Simulation summary

- BiZr31O64 (I-4m2): HSE06 calculated band gap 1.93 eV
- IrPd12Pt3Sb16 (P-3m1): r2SCAN bulk modulus 121 GPa
- PtHfS4(10-16) (P-3m1): r²SCAN+rVV10 surface energy γ 0.67 J m⁻²
- Zr3Ru3SiP2 (P-62m): r2SCAN G-modulus 109 GPa, Young's modulus 280 GPa
- MoN (Cmce), slab: large: r2SCAN (remark: −2.63 eV and −1.83 eV on other faces) E_ads of CO (r2SCAN) -1.95 eV
- Fe2Ga5N7 (Imm2): r2SCAN G-modulus 93 GPa, Young's modulus 240 GPa
- Os3Ir(0001) (P6_3/mmc): r2SCAN E_ads of H2O (r2SCAN) -0.59 eV, E_ads of NH3 (r2SCAN) -1.16 eV, r2SCAN adsorption energy difference (H2O minus NH3) 0.57 eV
- Ba4TiBi4 (P42/nmc): r²SCAN+rVV10 ΔH_f -0.99 eV atom⁻¹
- BTe (P6_3/mmc): DD-RSH-CAM with spin-orbit coupling calculated band gap 1.47 eV
- CaNdScO4 (Pnma): HSE06 (remark: 4f levels left out) calculated band gap 4.75 eV
- Ba4Hf3O9F2(001) (P4/nmm), against: CdTe: band alignment (HSE06, as a correction to r²SCAN+rVV10) E_CBM − E_CBM(CdTe) for the most stable facet in HSE06 4.74 eV, HSE06 hole injection barrier from CdTe at the lowest-energy surface -1.44 eV, barrier height min(Φ_e, Φ_h) from CdTe at the HSE06 level -1.44 eV
- MnFeCo2 (Fm-3m): r2SCAN mean atomic volume 11.5 Å³ per atom
- Zr2Au3Al4(021) (Cmce): r2SCAN surface energy γ 1.59 J m⁻²
- LaTaO4 (P2/c): r²SCAN0 calculated E_g (direct) 6.97 eV, calculated SOC-corrected band gap 6.68 eV, crystal density 7.79 g/cc, decomposition energy ΔE_d (compound minus competing phases) -55 meV per atom
- MgZrAs2 (I4_1/amd): r2SCAN mean atomic volume 20.8 Å³ per atom
- CsSc9Se12 (P31m): r2SCAN mean atomic volume 26.9 Å³ per atom
- NiPdSi (Pnma), neutral Ni vacancy, Ni-rich: r2SCAN E_form 1.33 eV
- BiAs3O6 (P-1): HSE06 calculated band gap 3.69 eV
- Tl2HgCdInTa3O14 (P-1): r²SCAN+rVV10 G-modulus 74 GPa, Young's modulus 194 GPa
- Heusler Co2MnSi(110): r2SCAN WF 4.71 eV
- Li10Zn21Ga6TeO38 (P3): HSE06 calculated E_g (direct) 2.81 eV, calculated SOC-corrected band gap 2.81 eV
- Ba2PdGeO6 (Fm-3m): r²SCAN+rVV10 magnetization M 0.00 μB/atom
- Bi6CuHf6S19Cl5 (P21/m): r²SCAN+rVV10 magnetization M 0.00 μB/atom
- Ag4ScSn3Te8(02-21) (R-3m): r2SCAN surface energy γ 0.33 J m⁻²